Simulation summary

amorphous Si3N4 with 4.3 NH2 and 4.3 NH per nm², reaction N-H* + Ru(C6H6)(chd) → N-Ru(C6H6)(chd·H)* (Ru(C6H6)(chd) = (benzene)(1,3-cyclohexadiene)ruthenium) at a full inhibitor layer of acetic acid (bound by AcOH + NH2* → C2H3O2* + NH3; 4.3 per nm²), less one molecule per cell,, 1.16 nm² cell by r2SCAN+rVV10 (remark: a spectator ligand has slipped on or left its metal; one patch of a glass that a learned potential made; the slab has a lower form) => Bader charge of the reacting N atom at the transition state -1.97 e, Bader charge of the reacting H atom at the transition state 0.12 e, Bader charge of the reacting Ru atom at the transition state 0.67 e, Bader charge of the reacting C atom at the transition state -0.10 e